Q: What does PBEsol give for a 2D sheet of NiO (+1.2% uniaxial strain in its plane, at right angles to a shortest lattice vector)?
A: The mean distance to the nearest neighbour is 1.877 Å, the height between the outermost atoms is 0.035 Å, the shortest distance from O to its first shell of neighbours is 1.877 Å, the longest distance from O to its first shell of neighbours is 1.910 Å and the transverse strain in the plane is -0.533 %.

Q: What does r2SCAN+D3(BJ) give for Zr$_3$S$_2$Se$_4$ (space group No. 164)?
A: The formation energy is -1.7 eV/atom.

Task: estimate the MACE-MPA-0 (machine-learned potential) result for Si$_3$C (space group No. 160).
Answer: volume 15 Å³/atom

Task: estimate the SevenNet-0 (machine-learned potential) result for TiSrO$_3$ (space group No. 194).
Answer: formation energy -3.1 eV/atom
Experiment gives TiSrO3 (cubic, Pm-3m) a formation enthalpy of -1684 kJ/mol.

Task: estimate the HSE06+D3(BJ)-ATM result for TiSiO4 (space group C2).
Answer: computed smallest direct gap 5.713 eV

Q: What does PET-MAD-S 1.6 (machine-learned potential) give for W3MoO12 (space group Pmm2) (-1.6% biaxial strain in the (001) plane)?
A: The volume is 14 Å³/atom.

Task: estimate the LDA result for In$_2$Cd$_3$GeO$_8$ (space group No. 8).
Answer: formation energy -1.6 eV/atom

Q: What does GFN1-xTB (tight binding) give for NiCo$_2$Si$_6$ (space group No. 164) (-1.2% biaxial strain in the (0001) plane)?
A: The volume is 14 Å³/atom.

Q: What does PBE give for MgYAuCd (space group F-43m)?
A: The volume is 22 Å³/atom.

Task: estimate the MACE-MPA-0+D3(BJ) (machine-learned potential) result for ferroelectric NaNO$_2$.
Answer: lowest optical phonon at the zone centre (negative if imaginary) 137.6 cm⁻¹

Task: estimate the PBEsol result for a 2D sheet of HfSTe.
Answer: lattice constant a 3.734 Å, mean distance to the nearest neighbour 2.639 Å, height between the outermost atoms 3.209 Å, shortest distance from S to its first shell of neighbours 2.520 Å and longest distance from S to its first shell of neighbours 2.520 Å

Q: What does PBE give for CdGeAs$_2$ (space group No. 38) (-1% biaxial strain in the (001) plane)?
A: The lattice constant a is 8.397 Å, the lattice constant b is 8.303 Å, the lattice constant c is 12.23 Å, the density is 5.217 g/cm³, the mean distance to the nearest neighbour is 2.513 Å and the shortest distance from Ge to its first shell of neighbours is 2.446 Å.
Experimentally, unstrained CdGeAs2 (amorphous) has a density of 5.35 g/cm³ (298 K).

Q: What does MACE-MPA-0 (machine-learned potential) give for BiAgLaSb (space group No. 129)?
A: The lowest optical phonon at the zone centre (negative if imaginary) is 40.84 cm⁻¹.

Task: estimate the RPBE result for Co$_4$Zr$_4$Sb$_3$As (space group No. 215) (remark: without LO-TO splitting).
Answer: highest zone-center phonon frequency 255 cm-1

Task: estimate the WC result for Al$_3$As$_2$Sb (space group No. 156) (remark: doubtful).
Answer: mean electron effective mass 0.10 m_e

Q: What does PBE give for RuSe$_2$ (space group No. 58) (on the lattice of FeSe2)?
A: The computed band gap is 0.7 eV.
In experiments on unstrained RuSe2 (Pa-3), the optical gap is 1.0 eV (298 K).